HSE run on SrZnPF [No. 129], Fe on the Zn site finished: transition level above valence band (+1/0) = 0.42 eV, transition level below conduction band (+1/0) = 1.29 eV, transition level above valence band (0/-1) = 1.47 eV, transition level below conduction band (0/-1) = 0.24 eV
r2SCAN with HSE06 band edges run on delafossite copper indium oxide [No. 166], F on the O site, defect formation energy minimized over growth conditions finished: formation energy with Fermi level at valence band top (charge +1) = 0.32 eV, formation energy with Fermi level at valence band top (charge 0) = 1.91 eV, formation energy with Fermi level at valence band top (charge -1) = 4.21 eV
r²SCAN run on GaTi2V2Se8 [Imm2], (011) surface, ending in Ga over Se finished: work function = 5.59 eV
r²SCAN run on (100) B3 zinc oxide surface, terminated by half a layer of Zn over O, from the bulk band edges finished: electron affinity = 4.24 eV; vs measured: ZnO (wurtzite, P63mc): electron affinity 4.35 eV